crystal  space group  system  method  result
monoclinic Sn3AlAg2Ca2  Cm, No. 8  at 0.5 GPa  GGA-PBEsol  Debye temperature ΘD from the average sound velocity 223.0 K
rhombohedral AlLaBi2O6  R3, No. 146  -  HSE  calculated lowest direct band-gap energy E_dir 4.093 eV; median of the energy distribution of optical transitions 7.962 eV